cubic K2Sn2O3 by the Wannier-Mott model (on r2SCAN's masses and permittivity) (remark: by the Wannier-Mott model) -> calculated binding energy of the exciton associated with the optical gap 0.10 eV